First-principles data

According to r²SCAN, rhombohedral Ra₂NF [#166] has a net magnetic moment μ of 0.00 μ_B/atom.
At the r²SCAN level, rhombohedral Ba₂CaB₆O₁₂ [#148] shows a net magnetic moment μ of 0.00 μ_B/atom.
At the r²SCAN level, monoclinic HoMnSn₂ [#11] (remark: 4f moments left out) shows a net magnetic moment μ of 0.00 μ_B/atom.
At the r²SCAN level, Ca2GeO4 [P-3m1] shows a net magnetic moment μ of 0.00 μ_B/atom.
According to r2SCAN+U, Mn2O3 [Pbca] has a net magnetic moment μ of 1.60 μ_B/atom.
At the HSE06+D3 level, orthorhombic AsCl₃ [#19] shows a net magnetic moment μ of 0.00 μ_B/atom.
At the r²SCAN level, orthorhombic Ag₂MnSiSe₄ [#31] shows a net magnetic moment μ of 0.00 μ_B/atom.
At the r²SCAN level, trigonal Ag₃SbO₄ [#164] shows a net magnetic moment μ of 0.00 μ_B/atom.
According to r²SCAN, monoclinic Ca₂CrNbO₆ [#14] has a net magnetic moment μ of 0.00 μ_B/atom.
According to r²SCAN, andalusite (Al₂SiO₅) has a net magnetic moment μ of 0.00 μ_B/atom.
At the r²SCAN level, orthorhombic AlTaO₄ [#60] shows a net magnetic moment μ of 0.00 μ_B/atom.
According to r²SCAN, Zr2Ni3P4 [P-4m2] has a net magnetic moment μ of 0.00 μ_B/atom.